Calculations on Li3PS2Se2 [P-421m, No. 113] (Cmm2-type order, 29% pairs of dissimilar atoms) with PET-OMAD-S (machine-learned potential) (remark: doubtful: the cells may differ in a second way, such as a distortion that only some of them made, so their differences needn't come from the stated change) yield an energy relative to the Fmm2 ordering of -7.938 meV atom⁻¹. With PBE, we obtain for Mg6As2BiSb [Ama2, No. 40] an energy relative to the Fmm2 ordering of 4.987 meV atom⁻¹. With r²SCAN+rVV10, we obtain for In2Al2As3P [P1] (remark: doubtful: it includes the strain energy of another functional's geometry) an energy relative to the Fmm2 ordering of 0.705 meV atom⁻¹.